* amorphous Al48Zr31La21 oxide: r2SCAN+rVV10 (remark: a learned potential made the glass) harmonic heat capacity at 100 K 0.186 J/g·K, harmonic heat capacity at 150 K 0.292 J/g·K, harmonic heat capacity at 200 K 0.378 J/g·K, harmonic heat capacity at 250 K 0.444 J/g·K, harmonic heat capacity at room temperature 0.493 J/g·K, harmonic heat capacity at 400 K 0.559 J/g·K
* non-crystalline indium tin zinc tungsten oxide (In0.41Sn0.23Zn0.22W0.14O1.715): r2SCAN+rVV10 (remark: a learned potential made the glass) harmonic heat capacity at 100 K 0.168 J/g·K, harmonic heat capacity at 150 K 0.241 J/g·K, harmonic heat capacity at 200 K 0.297 J/g·K, harmonic heat capacity at 250 K 0.338 J/g·K, harmonic heat capacity at room temperature 0.368 J/g·K, harmonic heat capacity at 400 K 0.407 J/g·K
* non-crystalline S-Si-Ag (24 at.% Si and 20 at.% Ag, balance S): r2SCAN+rVV10 (remark: a learned potential made the glass) harmonic heat capacity at 100 K 0.269 J/g·K, harmonic heat capacity at 150 K 0.348 J/g·K, harmonic heat capacity at 200 K 0.401 J/g·K, harmonic heat capacity at 250 K 0.438 J/g·K, harmonic heat capacity at room temperature 0.462 J/g·K, harmonic heat capacity at 400 K 0.492 J/g·K
* non-crystalline Te-Se-As (19 at.% Se and 17 at.% As, balance Te): r2SCAN+rVV10 (remark: a learned potential made the glass) harmonic heat capacity at 500 K 0.226 J/g·K, harmonic heat capacity at 600 K 0.226 J/g·K